Simulation summary

BaMnCO3F2 in P63/m, K substituting for Ba, 1 in 6
functional: DFT (PBEsol)
substitution energy: 2.67 eV

Sr2Pt3NiAl4 in C222, point defect La_Sr, site fraction 1/6
functional: DFT (PBEsol)
substitution energy: -0.60 eV

VWCr2 in P4/mmm, Ta substituting for W, 1 in 8
functional: DFT (PBEsol)
substitution energy: 0.11 eV

MnGe2 in I4/mcm, point defect Co_Mn, site fraction 1/8
functional: r2SCAN+rVV10
remark: doubtful: it includes the strain energy of another functional's geometry
substitution energy: -0.13 eV

InGaZnO4 in R3m, point defect Ir_In, site fraction 1/7
functional: DFT-LDA
remark: doubtful: it includes the strain energy of another functional's geometry
substitution energy: 2.96 eV

Ge5Si9C2 in Pmm2, Ga substituting for Ge (next to 1 C), 1 in 20
functional: BEEF-vdW
remark: doubtful: it includes the strain energy of another functional's geometry
substitution energy: 0.24 eV

Pd2Al in Pnma, point defect Ga_Pd (site 2 of 2), site fraction 1/16
functional: r2SCAN meta-GGA
substitution energy: 0.45 eV

fergusonite LuNbO4 in C2/c, point defect Cd_Lu, site fraction 1/4
functional: PET-OMat-S (machine-learned potential)
substitution energy: 8.70 eV